With LAK on r²SCAN geometries, we obtain for an In atom (with a share of the trapped electrons; neighbours O at 2.12, 2.20, 2.25, 2.40 and 2.59 Å; nearest metal In at 2.70 Å; 2.92 Å from the defect) at interstitial H (charge -1; as a hydroxyl; nearest metals Ga at 2.3 Å, Ga at 2.6 Å, In at 2.6 Å, In at 2.9 Å and Ga at 3.1 Å) in amorphous indium gallium oxide with an atomic In:Ga ratio of 1:1 (remark: such values missed their lab check, which had only other elements; a learned potential made the glass; metals trap two of the electrons, and in HSE06 such forms are almost never as stable as charge +1; includes a lasting rearrangement of the glass) a C_Q (e²qQ/h) of ¹¹⁵In of -306 MHz and a quadrupolar asymmetry of 0.19. Calculations on an In atom (bonded to 6 O at 2.07 to 2.32 Å) in a-InGaZnO (In:Ga:Zn = 5:1:6) (quenched structure 5, no defects) with LAK on r²SCAN geometries (remark: such values missed their lab check, which had only other elements; a learned potential made the glass) yield a C_Q (e²qQ/h) of ¹¹⁵In of 184 MHz.